{"formula": "reaction Mo(CH2CHCH2)Cp(CO)2* + O* → Mo(CH2CCH2)Cp(CO)2* + OH* on Mo(111)", "xc": "RPBE//rev-vdW-DF2", "Ea relative to separately adsorbed reactants [eV]": 1.42}